Simulation summary

[PBEsol] Li3LaSb2 in P-3m1, on the lattice of Li3LaBi2: softest optical mode frequency at q = 0 (negative if unstable) = 81.06 cm-1
[GLLB-SC] PtZr2S3Se3 in P3m1: directionally averaged hole effective mass (harmonic mean) = 1.044 m_e
[WC] Ti2FeH2 in I4/mmm: DOS within ~0.2 eV of E_F = 0.284 states/eV per atom
[PBEsol] Mg3Sc2Fe in P4/mmm: softest optical mode frequency at q = 0 (negative if unstable) = 98.60 cm-1
[PET-OMat-S (machine-learned potential)] Ca2IrAgC in P4/mmm: isotropic shear modulus μ (Hill approximation) = 38.61 GPa, VRH Young's modulus = 98.77 GPa, elastic stiffness c11 = 121.8 GPa, elastic stiffness c12 = 14.21 GPa, elastic stiffness c13 = 28.68 GPa, elastic stiffness c33 = 377.9 GPa
[WC] ScV2Al4 in I4/mmm: DOS within ~0.2 eV of E_F = 0.519 states/eV per atom
[PBEsol] ScInCO in P63mc (remark: doubtful): orientationally averaged electronic relative permittivity ε_r,∞ = 9.308, n_avg (long-wavelength limit, mean over directions) = 3.051
[LDA] KNa2Sb in Fm-3m: cell volume per atom = 26.5 Å3/atom